Simulation summary

r²SCAN+rVV10 gives rhombohedral AuI5Li4 (R3m) a conduction-band density-of-states effective mass of 0.42 m_e, an effective density of states at the conduction band edge at room temperature of 6.9e+18 cm⁻³, a spacing of the two lowest CBs of 2.05 eV, a hole effective mass of 0.82 m_e, a hole DOS effective mass of 1.8 m_e and a hole effective density of states (Nv) at room temperature of 6.3e+19 cm⁻³.
r2SCAN gives orthorhombic Hf3Pt4Si4 (Immm) a real part ε1 of the complex permittivity for 633 nm light of 6.8 and an imaginary part of the dielectric function at 633 nm of 19.
r²SCAN + SOC predicts that orthorhombic CeN4Th2 (Pbam) has a valence-band spin splitting of 0.00 meV, a valence-band spin-splitting constant of 0.00 eV Å, a conduction-electron spin splitting of 0.00 meV and a coefficient α of the linear-in-k spin splitting in the conduction band of 0.00 eV Å.
r2SCAN gives orthorhombic CuNi4Zn2 (Immm) a magnetization of 0.24 T and a spin polarization at EF of -55 %.
r²SCAN+U gives Sr2MnHfO6 (P4/mmm) an avg. Bader charge (Sr) of 1.64 e, an avg. Bader charge (Mn) of 2.01 e, an avg. Bader charge (Hf) of 2.68 e and an avg. Bader charge (O) of -1.33 e.
r²SCAN+rVV10 gives tetragonal Cu2MnSnTe4 (I-42m) an in-plane (ab) hole effective mass of 0.75 m_e and a hole effective mass along [001] of 0.54 m_e.
r2SCAN predicts that PdAgAu6 (Amm2) has a modulus of rigidity of 30.7 GPa, a Young's modulus E of 86.1 GPa, a lateral contraction ratio ν of 0.40, a ρ of 16.9 g/cc, a bulk modulus of 150 GPa and a universal anisotropy factor AU of 0.36.
r2SCAN gives rhombohedral Ca2EuO8V2 (R-3m) a europium 5d occupation number per atom of 0.8, a centroid of the occupied Eu 5d PDOS (E_VBM = 0) of -5.97 eV, a europium 4f occupation number per atom of 6.8, a centroid of the occupied Eu 4f PDOS (E_VBM = 0) of -0.14 eV, a vanadium 3d occupation number per atom of 3.0 and a centroid of the occupied V 3d PDOS (E_VBM = 0) of -6.57 eV.
r²SCAN + SOC gives rhombohedral As2BaGa2O7 (R32) a bandgap (r2SCAN, SOC included) of 4.53 eV.
r2SCAN predicts that trigonal Al8Sc3Zr (P3m1) has an absorptive part of the interband relative permittivity at 3 eV of 18 and an absorptive part of the interband relative permittivity at 5 eV of 9.8.
r²SCAN+rVV10 gives monoclinic C12H8CoCuN8O4 (C2/c) an effective hole mass parallel to b of 22 m_e and a hole eff. mass (7° from a) of 24 m_e.
r2SCAN gives orthorhombic Au5IrSc6 (Cmmm) an unscreened Drude plasma frequency ħω_p of 4.87 eV, a smallest eigenvalue of the unscreened plasma frequency tensor of 4.34 eV, an energy of the lowest-lying plasmon of 11.99 eV, a −Re(ε)/Im(ε) at a wavelength of 633 nm of 0.60, a solar-weighted absorptance of an optically thick sample of 40 % and a VLT (10 nm film) of 58 %.
r2SCAN predicts that cubic AlLaScZn (F-43m) has a volume-specific absorption cross-section σ_abs/V of a small sphere in H₂O (400–700 nm) of 13 μm²/μm³ and a volume-specific absorption cross-section σ_abs/V of a small sphere in H₂O (700–1350 nm) of 4.3 μm²/μm³.
r2SCAN predicts that Sr2NdCu2GaO7 (Ima2) has a mean Cu spin moment together with the spin it induces in its surroundings of 0.64 Bohr magnetons.
HSE06 predicts that Cs2KCrH6 (Fm-3m) has a calculated E_gap of 4.82 eV.
r2SCAN gives Ce2NpN4 (Pbam) a calculated band gap of the insulating spin channel of 1.61 eV.
HSE06 gives monoclinic O9V2Zn4 (P2_1) a calculated E_gap of 3.99 eV.
r2SCAN predicts that trigonal Cu4Pt7Rh (P-3m1) has a B0 of 233 GPa.
r2SCAN predicts that orthorhombic B6Mo2V3 (Cmmm) has a lightness in the CIE L*a*b* color space of 77, a CIE 1976 a* coordinate of 1, a b* value of 3 and a chroma (C*ab) of 3.
r2SCAN gives rhombohedral Ba3LaO6Rh (R-3c) a modulus of rigidity of 49.3 GPa, a Young's modulus E of 128 GPa, a lateral contraction ratio ν of 0.29, a ρ of 6.74 g/cc, a bulk modulus of 102 GPa and a universal anisotropy factor AU of 0.24.
r2SCAN predicts that monoclinic CoMgSn3 (C2/m) has a N_3d(EF) of Co in states/(eV·Co atom) of 0.59, a N_5s(EF) of Sn in states/(eV·Sn atom) of 0.038 and a N_5p(EF) of Sn in states/(eV·Sn atom) of 0.31.
r²SCAN+U shifted to the HSE06 gap predicts that monoclinic MgMn2O6W (P2_1/c) has a refractive index at 589 nm in a direction 56° from the a axis of 2.25, a refractive index for 589 nm light polarised parallel to the b-axis of 2.29 and a refractive index at 589 nm at 22° to the c axis of 2.31.
r2SCAN predicts that Ce2PaUN4 (P2/m) has a net magnetization of 0.00 μ_B/atom.
r2SCAN gives monoclinic CaCs2O4Zn2 (C2/m) an effective mass of electrons of 0.39 m_e.
r²SCAN+rVV10 shifted to the HSE06 gap gives triclinic C12H33F12N6NaO12Si2 (P-1) a lowest photon energy with direct absorption coefficient α_dir ≥ 1 μm⁻¹ of 7.15 eV, a calculated offset of the absorption onset above the band gap of 0.91 eV, a lowest photon energy with direct absorption coefficient α_dir ≥ 10 μm⁻¹ of 7.79 eV, an α_direct at λ = 589 nm of 0.00 per μm and a photovoltaic efficiency limit of a 0.5 μm film from direct optical transitions of 0.0 %.
r2SCAN predicts that CaNi2In2 (C2/m) has an average volume per atom of 20.1 A^3/atom.
r2SCAN predicts that hexagonal Ag6GaZn6 (P6/mmm) has a silver 4d occupation number per atom of 9.9, a band center ε_4d − EF of occupied Ag states of -5.12 eV, a zinc 3d occupation number per atom of 10, a band center ε_3d − EF of occupied Zn states of -7.84 eV, a gallium 4s occupation number per atom of 1.7 and a band center ε_4s − EF of occupied Ga states of -5.33 eV.
r²SCAN+rVV10 shifted to the HSE06 gap gives tetragonal Br6NaRu (P4_2/m) a calculated offset of the absorption onset above the band gap of 0.06 eV, a lowest photon energy with direct absorption coefficient α_dir ≥ 10 μm⁻¹ of 1.24 eV, an α_direct at λ = 589 nm of 35 per μm and a photovoltaic efficiency limit of a 0.5 μm film from direct optical transitions of 31.3 %.
r2SCAN gives CaBiO3 (P21/c) a single-crystal elastic constant C11 of 195 GPa, a single-crystal elastic constant C12 of 98.0 GPa, a single-crystal elastic constant C13 of 73.6 GPa, a single-crystal elastic constant C22 of 237 GPa, a single-crystal elastic constant C23 of 77.2 GPa and a single-crystal elastic constant C33 of 194 GPa.
r2SCAN gives tetragonal In6YZn (P4/mmm) a volume-specific absorption cross-section σ_abs/V of a small sphere in H₂O (400–700 nm) of 8.1 μm²/μm³ and a volume-specific absorption cross-section σ_abs/V of a small sphere in H₂O (700–1350 nm) of 2.1 μm²/μm³.
r2SCAN gives tetragonal CuGe4Ni3Sr2 (P-4m2) a D(EF) of 0.50 per eV per atom.
HSE06 predicts that tetragonal Au4NiZn2 (I4/mmm) has a calculated E_gap of 0.00 eV.